DFT results

When Ni4Ag (C2/m, No. 12) is calculated with DFT (LDA), the net magnetic moment μ is 0.44 μB/atom.
We ran DFT (LDA) on MnPt5 (Cmmm, No. 65) (+2% biaxial strain in the (010) plane) and found that its net magnetic moment μ is 0.73 μB/atom.
We ran DFT (LDA) on Mg2Mn2SeTe3 (P-4m2) (on the lattice of Mg2Zn2SeTe3) and found that its net magnetic moment μ is 1.25 μB/atom.
We ran hybrid DFT (HSE06) on KSmSe2 (R-3m) (at 1 GPa) and found that its net magnetic moment μ is 1.25 μB/atom.
We ran r2SCAN+rVV10 on Ni3In (Pm-3m, No. 221) (+2.4% uniaxial strain along [001], other dimensions held) and found that its net magnetic moment μ is 0.24 μB/atom.
We ran DFT (LDA) on Mn3Pt (P4mm, No. 99) (remark: not the ground state) and found that its net magnetic moment μ is 0.00 μB/atom.
When Fe2Ga3 (P-3m1, No. 164) is calculated with optB88-vdW, the net magnetic moment μ is 0.77 μB/atom.
When Fe4Al3Si (P4/mmm, No. 123) is calculated with hybrid DFT (HSE06) (remark: doubtful: it relaxed to a cell whose proportions differ from the given one's by over 8%), the net magnetic moment μ is 0.64 μB/atom.
When Fe4PdPt3 (I4/mmm, No. 139) is calculated with HSEsol, the net magnetic moment μ is 1.85 μB/atom.
When Mn3FeAl4 (P4/mmm, No. 123) (+3% biaxial strain in the (110) plane, other dimensions held) is calculated with HSE03 (remark: doubtful: it relaxed to a cell whose proportions differ from the given one's by over 8%), the net magnetic moment μ is 1.69 μB/atom.
When magnetite (Fe3O4) (Fd-3m) (at 20 GPa) is calculated with AM05 (remark: doubtful: the run may have ended in a false, metastable or unconverged electronic or spin state), the net magnetic moment μ is 0.86 μB/atom. Experiment gives Fe3O4 (inverse spinel (magnetite), Fd-3m) at ambient pressure a saturation moment per atom of 0.581 μB (0 K).
We ran TASK on RuCo2Ag (P3m1, No. 156) and found that its net magnetic moment μ is 0.93 μB/atom.
When Mg2NiAu (Fm-3m, No. 225) (on the lattice of Mg2NiCu) is calculated with vdW-DF2, the net magnetic moment μ is 0.00 μB/atom.
We ran optB86b-vdW+SOC on BaMn2NAs (I4mm, No. 107) and found that its net magnetic moment μ is 0.52 μB/atom.
When Eu2O2Se (P-3m1) (-2% uniaxial strain along [11-20]) is calculated with SCAN+rVV10, the net magnetic moment μ is 2.40 μB/atom.
When La2Co2O3S2 (I4/mmm, No. 139) is calculated with optB88-vdW (remark: not the ground state), the net magnetic moment μ is 0.59 μB/atom.